crystal	system	method	remark	result
bcc Mo Σ13 (510)[001] symmetric tilt grain boundary containing O	one segregated atom for every 0.76 nm² of boundary	r2SCAN	not checked against measurements	free-surface segregation energy from an interstitial site in bulk Mo (negative if bound) (solute left where the cleavage finds it) -3.72 eV
one N atom replacing one O atom in amorphous In-Ga-Zn oxide (In:Ga:Zn atomic ratio 2:1:1)	original O-site coordination: 1 Zn + 3 In at 1.97, 2.16, 2.18 and 2.26 Å, respectively	r2SCAN	a learned potential made the glass; not checked against measurements, and a related check on crystals missed; a single hole may be bound too weakly; one site in one model	effective correlation energy U 0.38 eV